compound; system; theory; remark; minimum energy thermochemically required for the reaction at 0 K [eV]
dissociation of gas-phase BH(AsH3) on electron capture into neutral H and a loose fragment complex of overall formula B(AsH3)⁻; -; B2GP-PLYP-D3(BJ)//ωB97X-D3(BJ); "not checked against measurements; a ground state's spin is unsure; a species has a lower, rearranged form; the neutral has a lower form"; 2.74
dissociative electron attachment to gas-phase IrF3Cl yielding F⁻ and IrF2Cl; -; PBE0-D3(BJ)//ωB97X-D3(BJ); not checked against measurements; 0.26
the gas-phase dissociative ionization e⁻ + Zn(O2CH)2 → Zn(O2CH) + O2CH⁺ (rearranged) + 2 e⁻; -; CCSD(T)//ωB97X-D3(BJ); not checked against measurements; 12.24
gas-phase dissociative electron attachment e⁻ + Rh(acac)(cod) → Rh(cod)⁻ + acac; acac: acetylacetonato, cod: 1,5-cyclooctadiene; ωB97M-V//ωB97X-D3(BJ); "not checked against measurements; a ground state's spin is unsure"; 4.26
gas-phase dissociative electron attachment e⁻ + MgCp(NCO) → Mg(NCO) + Cp⁻; -; B2GP-PLYP-D3(BJ)//ωB97X-D3(BJ); not checked against measurements; 1.77
gas-phase dissociative ionization e⁻ + ZnCl(OMe) → ZnCl⁺ + OCH3 + 2 e⁻; -; CCSD(T)//ωB97X-D3(BJ); not checked against measurements; 12.54
gas-phase dissociative ionization e⁻ + Mg(NH2)(NEt2) → Mg(NEt2)⁺ (rearranged) + NH2 + 2 e⁻; -; r²SCAN-D4//ωB97X-D3(BJ); not checked against measurements; 10.00
the gas-phase dissociative electron attachment e⁻ + Ga(OMe) → Ga⁻ + OCH3; -; r²SCAN-D4//ωB97X-D3(BJ); "not checked against measurements; an atom's spin-orbit lowering may be too small"; 3.53
the gas-phase ion-pair formation e⁻ + GeOF2 → GeOF⁺ + F⁻ + e⁻; -; ωB97M-V//ωB97X-D3(BJ); not checked against measurements; 11.45
SiH2Cl⁺ formation from gas-phase SiH2ClI (e⁻ + SiH2ClI → SiH2Cl⁺ + I + 2e⁻); -; B2GP-PLYP-D3(BJ)//ωB97X-D3(BJ); not checked against measurements; 10.95
the gas-phase dissociative ionization e⁻ + Rh(OH) → Rh + OH⁺ + 2 e⁻; -; r²SCAN-D4//ωB97X-D3(BJ); "not checked against measurements; a ground state's spin is unsure; an atom's spin-orbit lowering may be too small"; 16.05
gas-phase dissociative electron attachment e⁻ + TeMe(NCO) → TeMe⁻ + NCO; -; ωB97M-V//ωB97X-D3(BJ); not checked against measurements; 0.89
gas-phase dissociative ionization e⁻ + GeHMe → GeMe + H⁺ + 2 e⁻; -; B2GP-PLYP-D3(BJ)//ωB97X-D3(BJ); not checked against measurements; 16.40
gas-phase ion-pair dissociation e⁻ + TaF3Cl2 → TaF2Cl2⁺ + F⁻ + e⁻; -; ωB97M-V//ωB97X-D3(BJ); not checked against measurements; 9.77
the gas-phase dissociative electron attachment e⁻ + GeH(OMe)2 → GeH(OMe) + OCH3⁻; -; B2GP-PLYP-D3(BJ)//ωB97X-D3(BJ); not checked against measurements; 0.70
the gas-phase dissociative ionization e⁻ + WO2(OMe) → WO(OMe)⁺ + O + 2 e⁻; -; B2GP-PLYP-D3(BJ)//ωB97X-D3(BJ); "not checked against measurements; a ground state's spin is unsure"; 14.98